When a surface Mo atom (bonded to 10 Mo, and to Al of the adsorbate; 0.1 Å above the adsorbate-free surface's top heavy atom; one of 2 alike) beside intact adsorbed AlMe2Cl on pristine molybdenum (110) substrate (surface coverage 0.89 nm⁻²) is calculated with r²SCAN ΔSCF on r²SCAN+rVV10 geometries (remark: its lab check passed, but had no case like this; at best metastable, as a reacted form is lower), the EB(Mo 3d5/2) (EF = 0, calibrated to one experimental line) is 227.76 eV, the molybdenum 3d5/2 core-electron binding energy shift (ΔCEBE) from the same level in the substrate is -0.14 eV, the Mo 3d5/2 XPS shift due to initial-state effects, measured from the substrate's own peak is -0.01 eV and the relaxation contribution to the Mo 3d5/2 chemical shift with respect to the substrate peak is -0.13 eV.